DFT results

According to r2SCAN+rVV10, N-doped antipolar Pbca Hf₀.₅Zr₀.₅O₂ (3.12% of anion sites) with charge-compensating vacancies on 1.56% of the O sites (clamped to the polar phase's (111) plane at -2% biaxial strain, in its own lowest orientation, one quasi-random Hf16Zr16O61N2 cell) (remark: not checked against measurements) has an energy relative to the polar o-phase (Pca2_1) film of -15.1 meV per formula unit.